Simulation summary

- Bi₈PdRh₃ (No. 12): PET-MAD-S 1.6 (machine-learned potential) modulus of rigidity (Hill average) 8.08 GPa, VRH Young's modulus 22.64 GPa, highest phonon frequency at q = 0 for the cell used in the calculation 127.1 1/cm, Poisson's ratio from the Hill-averaged bulk and shear moduli 0.402, longitudinal sound speed in the polycrystalline material 2.068 km s⁻¹, S-wave velocity of the polycrystalline material 0.839 km s⁻¹